When an interstitial titanium atom in wurtzite AlN (+2 charge state with 2 unpaired e⁻) is calculated with HSE06, the Ti-Al bond length (2 nearest Al atoms) is 2.34 Å, the force constant k of the Ti–Al stretch (2 nearest Al atoms) is 10.3 eV/Å², the separation between titanium and its 3rd closest neighbouring aluminum atom is 2.41 Å, the k_stretch(Ti–Al) for the 3rd nearest Al is 9.1 eV/Å², the interatomic distance r(Ti–N) to the 6th closest N atom is 2.45 Å and the spring constant along the line from titanium to the 6th closest nitrogen atom is -0.4 eV/Å².